First-principles data

BaPbS2 (space group Pm) by PET-OMAD-S (machine-learned potential) -> E_f -1.33 eV atom⁻¹
TiNbMoCu (space group F4̄3m, cubic), +1% (001) biaxial strain, out-of-plane dimension fixed by DFT-PBEsol -> D(E) averaged from about 0.2 eV below to about 0.2 eV above E_F 1.004 states/eV per atom, Fermi-surface average of v_F 3.360 10⁵ m/s, strain-induced change in total energy 3.580 meV per atom, mean in-plane stress σ_∥ (positive = tensile) 3.747 GPa
AsOBr (space group P4/nmm) by vdW-DF-cx -> E_f -0.91 eV atom⁻¹
Be₃ZnS₃Se (space group P3m1, trigonal) by DFT-r2SCAN -> calculated lowest direct band-gap energy E_dir 4.018 eV
RbMgAsBr₅Cl (space group P1, triclinic) by BEEF-vdW -> ΔH_mix relative to RbMgAsCl₆ (P312) and RbMgAsBr₆ (P312) -0.884 meV per atom
Na₂GeBr₄ (space group Cmmm, orthorhombic) by MACE-MPA-0 (machine-learned potential) (remark: without LO-TO splitting) -> highest phonon wavenumber at q = 0 (without LO–TO splitting) 188 cm^-1
TaAs₂ (tantalum diarsenide) (space group P1̄, triclinic) by DFT-r2SCAN -> average volume per atom 18.1 Å³/atom
In₅Ge (space group Cmmm, orthorhombic) by MACE-MPA-0 (machine-learned potential) (remark: doubtful: it relaxed to a cell whose proportions differ from the given one's by over 8%; without LO-TO splitting) -> highest phonon wavenumber at q = 0 (without LO–TO splitting) 108 cm^-1